Simulation summary

We ran PET-OMat-S (machine-learned potential) on a P_Te center in Cu3NiTe4 (P-43m, no. 215) (substituted fraction x = 1/16) and found that its substitution energy is 0.39 eV.
We ran GGA-PBEsol on an As_Sb center (site 2 of 5) in BeSb2 (C2/c, no. 15) (substituted fraction x = 1/32) and found that its substitution energy is -0.18 eV.
When a P_As center in SC16 gallium(III) arsenide (substituted fraction x = 1/16) is calculated with r²SCAN, the substitution energy is -0.04 eV.
We ran PET-OMat-S (machine-learned potential) on a Bi_Te center in K3TaSeTe3 (R3m, no. 160) (substituted fraction x = 1/12) and found that its substitution energy is 2.19 eV.
We ran DFT-LDA on a B_Si center in caesium hexafluorosilicate (Cs2SiF6) (Fm-3m, no. 225) (substituted fraction x = 1/4) and found that its substitution energy is 7.84 eV.
We ran r²SCAN-L on a Sb_Pd center (4-fold site) in palladium silicide (Pd2Si) (P31m, no. 157) (substituted fraction x = 1/18) (remark: doubtful: it includes the strain energy of another functional's geometry) and found that its substitution energy is 3.56 eV.
We ran r²SCAN on a Zr_Sc center (next to 3 La and 9 Sc) in La2Sc3 (R-3m, no. 166) (substituted fraction x = 1/21) and found that its substitution energy is 0.13 eV.
When a La_Y center in YScIn2N4 (P21/m, no. 11) (substituted fraction x = 1/4) is calculated with GGA-PBEsol, the substitution energy is 1.32 eV.
We ran r²SCAN+D3(BJ) on a C_As center in Ba2CdAsBi (Cmc21, no. 36) (substituted fraction x = 1/6) and found that its substitution energy is 5.00 eV.
We ran r²SCAN on a Si_O center (site 1 of 5) in CaGe2O5 (P-1, no. 2) (substituted fraction x = 1/20) and found that its substitution energy is 5.90 eV.
When Ca substituting for Mg in SrMgCu2Ga2 (C2/m) (1 in 4) is calculated with GGA-PBEsol, the substitution energy is 0.36 eV.
We ran GGA-PBEsol on a Ge_Sn center in ScPt9Sn2 (P4/mmm, no. 123) (substituted fraction x = 1/4) and found that its substitution energy is 0.57 eV.
We ran GGA-PBEsol on a S_As center in In4AsSb3 (P-1, no. 2) (substituted fraction x = 1/4) and found that its substitution energy is -0.94 eV.
When Hf substituting for Ti in TiVMo2O6 (R3) (1 in 4) is calculated with r²SCAN (remark: doubtful: two programs disagree under PBEsol), the substitution energy is -0.72 eV.
We ran GGA-PBEsol on Br substituting for Te (site 4 of 4) in Sn4AsTe7 (P-3m1) (1 in 21) (remark: doubtful: it includes the strain energy of another functional's geometry) and found that its substitution energy is -0.64 eV.
When an Al_Si center (site 1 of 6) in SnSi6C4Ge3 (P1, no. 1) (substituted fraction x = 1/18) is calculated with GGA-PBEsol, the substitution energy is -1.56 eV.
We ran HSE on a Te_Cl center (site 1 of 2) in Ag2PbSnCl6 (R3, no. 146) (substituted fraction x = 1/24) (remark: doubtful: it includes the strain energy of another functional's geometry) and found that its substitution energy is 2.13 eV.
When Au substituting for Rh in ScRhGa5 (P4/mmm) (1 in 4) is calculated with HSE, the substitution energy is 2.23 eV.
When Bi substituting for Cu in 2H-CuAlO2 (P63/mmc) (1 in 8) is calculated with r²SCAN+D3(BJ)-ATM, the substitution energy is 1.40 eV.
When a Ga_Si center (site 3 of 3) in Si4GeSn3 (Pmm2, no. 25) (substituted fraction x = 1/16) is calculated with r²SCAN+rVV10, the substitution energy is -0.06 eV.
We ran TPSS on Ge substituting for Sb (site 4 of 4) in CdIn4Sb4S (Cm) (1 in 12) (remark: doubtful: it includes the strain energy of another functional's geometry) and found that its substitution energy is 0.94 eV.
We ran r²SCAN on a Pb_Ge center in Mg3PtAl3Ge2 (P-62m, no. 189) (substituted fraction x = 1/6) and found that its substitution energy is 1.05 eV.
We ran MACE-MPA-0 (machine-learned potential) on a S_O center (6-fold site) in Li7TaO6 (R3, no. 146) (substituted fraction x = 1/24) and found that its substitution energy is 3.78 eV.
We ran WC on a Zr_Ba center in rock-salt barium monoxide (Fm-3m, no. 225) (substituted fraction x = 1/16) (remark: doubtful: it includes the strain energy of another functional's geometry) and found that its substitution energy is -0.38 eV.
When a P_Se center (site 2 of 2) in Sn6Sb2TeSe3 (P-1, no. 2) (substituted fraction x = 1/9) is calculated with GGA-PBEsol (remark: doubtful), the substitution energy is 0.83 eV.
When a Sb_Mg center in Ca2MgS3 (P-3m1, no. 164) (substituted fraction x = 1/4) is calculated with GGA-PBEsol, the substitution energy is 4.05 eV.
When P substituting for S in K2CuVS4 (Fddd) (1 in 16) is calculated with r²SCAN, the substitution energy is 2.31 eV.
When a Sb_Bi center (site 2 of 2) in Ba8Bi5Te (I-4, no. 82) (substituted fraction x = 1/10) is calculated with r²SCAN, the substitution energy is -0.29 eV.
We ran SevenNet-0+D3(BJ) (machine-learned potential) on a Ni_Fe center in HfCrFeAl (F-43m, no. 216) (substituted fraction x = 1/8) and found that its substitution energy is -0.24 eV.
We ran GGA-PBEsol on a Fe_W center in WCrMn4 (F-43m, no. 216) (substituted fraction x = 1/4) and found that its substitution energy is 0.57 eV.
When an As_S center (site 2 of 5) in W2MoS5Te (P3m1, no. 156) (substituted fraction x = 1/20) is calculated with DFT-LDA (remark: doubtful: it includes the strain energy of another functional's geometry), the substitution energy is 1.92 eV.
When Sr substituting for Ca in Ca2RhAl3 (R-3m) (1 in 8) is calculated with GGA-PBEsol, the substitution energy is 0.53 eV.